Simulation summary

Within r²SCAN ΔSCF on r²SCAN+rVV10 geometries, an F atom (in C4F5; bonded to C; F-C 1.33 Å; one of 4 alike) of reacted hexafluorobutadiene (split into C4F5 (on O) and F (on Hf)) on amino-functionalized (001) facet of monoclinic-phase HfO₂, carrying 3.8 NH₂ bridges and 3.8 OH bridges per nm² (at a coverage of 0.95/nm²) (remark: not checked against measurements; the surface is metastable, as it has a lower form; other products may be lower) is found to have a core-level F 1s binding-energy shift relative to F bonded to C in gaseous C₄F₆, F-C 1.31 Å of -2.39 eV, an initial-state part of the F 1s shift (relative to F bonded to C in gaseous C4F6, F-C 1.31 Å) of -1.14 eV and a final-state (screening) part of the F 1s shift (relative to F bonded to C in gaseous C4F6, F-C 1.31 Å) of -1.25 eV.